First-principles data

1. SOCl2 (thionyl chloride) (P21/m), at 4 GPa: r2SCAN+D3(BJ) lowest optical phonon at the zone centre (negative if imaginary) 68.17 cm⁻¹
2. Lu2Mn3NiSn4 (C222), on the lattice of Lu2Mn3NiGe4: DFT-PBEsol net magnetic moment 0.48 μB/atom